DFT results

Within hybrid DFT (HSE06), substitutional Ni on the S site in freestanding 2H-MoS2 monolayer (remark: a hybrid suits the metal reservoir poorly; not checked against measurements) is found to have a formation energy when neutral (from fcc Ni and α-S) of 3.20 eV.
substitutional Pd on the Te site in freestanding 2H-MoTe2 monolayer was studied in rev-vdW-DF2 (remark: a lower bound, as the guest's own compounds aren't counted; not checked against measurements), where its formation energy of the neutral defect under Mo-rich conditions, with μ_Pd referenced to fcc Pd equals 1.75 eV and its formation energy of the neutral defect under Te-rich conditions, with μ_Pd referenced to fcc Pd equals 2.01 eV.
Cl_Se–V_Se complex with both defects in the same Se plane of free-standing monolayer 2H-WSe2 was studied in rev-vdW-DF2 (remark: a lower bound, as the guest's own compounds aren't counted; not checked against measurements), where its ΔEf, neutral charge state, W-rich, Cl supplied by Cl2 gas equals 1.79 eV and its ΔEf, neutral charge state, Se-rich, Cl supplied by Cl2 gas equals 3.27 eV.
Within hybrid DFT (HSE06), a single C atom adsorbed on a suspended 2H-MoSe2 monolayer (remark: the same atoms are lower as another defect; not checked against measurements) is found to have a formation energy when neutral (from graphite) of 5.36 eV.
Ag on Pt's site in free-standing monolayer 1T-PtSe2 was studied in r2SCAN+rVV10 (remark: not checked against measurements), where its formation energy when neutral (from fcc Ag and fcc Pt) equals 2.41 eV.
Within rev-vdW-DF2, the H-adatom-decorated vanadium-on-W defect in unsupported monolayer WS2 (2H phase) (remark: the same atoms are lower as another defect; not checked against measurements) is found to have a formation energy when neutral (from bcc V, H2 gas and bcc W) of 0.33 eV.
Within hybrid DFT (HSE06), In at the Sn site of monolayer SnS in its puckered, phosphorene-type phase (free-standing) (remark: a lower bound, as the guest's own compounds aren't counted; not checked against measurements) is found to have a neutral-state formation energy at Sn-rich chemical potentials, with solid indium as the In source of 0.46 eV and a neutral-state formation energy at S-rich chemical potentials, with solid indium as the In source of -0.36 eV.
Within rev-vdW-DF2, Br on Se's site in free-standing monolayer 1T-HfSe2 (remark: depends on the cell's size; not checked against measurements) is found to have a formation enthalpy of the neutral defect relative to solid Br and solid Se of -0.07 eV.